| crystal | space group | system | method | electronic DOS in a window of about ±0.2 eV centered on the Fermi energy [states/eV per atom] | strain energy per atom [meV/atom] | uniaxial stress σ (positive in tension) [GPa] |
|---|---|---|---|---|---|---|
| orthorhombic AgCuAu2Sn2 | Immm | uniaxial strain ε = -1% along [100] | PBEsol | 0.334 | 0.307 | -0.368 |